Computed values

## InGaAlSb$_3$ [P3m1], biaxial ε$_∥$ = +0.5%, (0001) plane
AM05 results
average volume per atom: 31.1 Å³ per atom

## Au$_2$NiSn [C2/m], under 0.5 GPa pressure
GGA-PBE results
remark: doubtful: it relaxed to a cell whose proportions differ from the given one's by over 8%
average volume per atom: 18.2 Å³ per atom